| Compound | Symmetry | Case | Functional | Remark | Result |
|---|---|---|---|---|---|
| aluminum tin sulfide (Al2SnS4) | Cccm, orthorhombic | - | r2SCAN+rVV10 | - | density 3.20 g cm⁻³; E_coh 4.34 eV atom⁻¹ |
| InGaSeS | R3m | - | r2SCAN+rVV10 | - | volume 25.4 Å^3/atom |
| calcium magnesium manganese oxide (Ca3Mg21Mn4O32) | Cmmm, orthorhombic | (001)-oriented surface | DFT-r2SCAN | - | surface energy σ 0.90 J/m^2 |
| V2Re intermetallic | P-3m1, trigonal | (10-12)-oriented surface | DFT-r2SCAN | - | surface energy σ 3.61 J/m^2 |
| praseodymium erbium sulfide (PrErS3) | P2_1/m, monoclinic | (100)-oriented surface | DFT-r2SCAN | - | surface energy σ 0.79 J/m^2 |
| V2O11S2 | P2_1/c, monoclinic | - | DFT-r2SCAN | - | bulk modulus B0 45 GPa |
| magnesium iron oxide (MgFe2O4) | R-3m, rhombohedral | ion: O, by: vacancy, directions: 1 | r2SCAN+U (on a learned potential's structures, which DFT didn't relax again where its forces were small, with any size correction from that potential's own relaxations) | - | diffusion barrier of oxygen vacancies along the easiest route 0.97 eV |
| BaPd7ClF15 | R3 | - | DFT-r2SCAN | the magnetic order is undecided | site magnetic moment (max.) 1.38 μ_B; magnetization 0.07 T; energy by which FM order is favored over the best competing order -86 meV per magnetic atom |
| AgIr2P2Cl | I4/mmm, tetragonal | - | DFT-PBEsol | - | G 35 GPa; elastic modulus (E) 96 GPa |
| Tl5GeS4 | C2/m, monoclinic | - | DFT-HSE06 | - | calculated minimum direct band gap 0.25 eV |
| Be3TeSe2 | Cc, monoclinic | - | r2SCAN+rVV10 | - | density 4.61 g cm⁻³; formation energy with respect to competing phases 28 meV/atom; E_coh 4.02 eV atom⁻¹ |
| Fe6Ga intermetallic | R-3m, rhombohedral | - | DFT-r2SCAN | - | E_form of the lowest-energy stoichiometric antisite pair 0.05 eV |
| magnesium vanadium nitride (Mg2VN3) | Cmc2_1, orthorhombic | (100)-oriented surface | r2SCAN+rVV10 | - | ionization energy 4.37 eV |
| Hf6TiN8 | P63mc | - | DFT-r2SCAN | - | G 148 GPa; elastic modulus (E) 371 GPa |
| Bi4Y2O8Te | I4/mmm, tetragonal | neutral bismuth vacancy defect (Vac_Bi), Bi-rich | r2SCAN+rVV10 | - | energy of formation 3.20 eV |
| NbTaTi2HfC5 | Cm, monoclinic | temperature: 700 | PET-MAD, anharmonic (SCPH), on a structure that the potential relaxed and DFT didn't | - | MLIP-based SCPH lowest static phonon frequency of the superlattice at 700 K 85 cm⁻¹; static-limit frequency of the lowest-lying mode that doubles the unit cell, from SCPH at 700 K with a machine-learned force field 99 cm⁻¹; lowest static optical phonon frequency at Γ (SCPH, ML potential, 700 K) 141 cm⁻¹; anharmonicity measure σ including zero-point motion at 700 K from SCPH with a machine-learned potential 0.23; SCPH atomic volume at 700 K using a machine learning interatomic potential 11.23 Å^3/atom; vibrational free energy at 700 K from SCPH with a machine-learned potential -67.0 meV/atom |
| Al2ZnO4 spinel | Fd-3m, cubic | - | DFT-HSE06 | - | calculated minimum direct band gap 5.99 eV |
| Ir14Er6CaSrSi14 | P4mm, tetragonal | - | DFT-r2SCAN | - | elongation of the equilibrium crystal habit 1; flatness of the minimum-surface-energy crystal shape 2.05; area fraction of the dominant facet family in the Wulff shape 49 %; weighted surface energy γ̄ (Wulff shape) 1.52 J/m^2; energy of formation for a particle 5 nanometres in size -0.876 eV atom⁻¹; sphericity (Wulff construction) 0.83 |
| ZnCuAgGeS4 | I-4, tetragonal | (101)-oriented surface | DFT-r2SCAN | - | surface energy σ 0.48 J/m^2 |
| iridium boride (IrB2) | Pmmn, orthorhombic | - | DFT-r2SCAN | - | calculated E_gap 0.00 eV |
| sodium copper selenide (Na3CuSe2) | R-3c, rhombohedral | - | DFT-r2SCAN | - | ε∞ (r2SCAN) 4.10 |
| ZnSiN2 | I-42d, tetragonal | - | DD-RSH-CAM with spin-orbit coupling | - | calculated DD-RSH-CAM direct–fundamental gap difference Eg,dir − Eg 0.22 eV |
| Sn7Ti3AlSbO16 | C2/m, monoclinic | - | DFT-r2SCAN | - | formation enthalpy -2.17 eV atom⁻¹ |
| Ag16Cd7Mn2Sn7Te24S6I2 | Cm | - | r2SCAN+rVV10 | - | formation enthalpy -0.27 eV atom⁻¹ |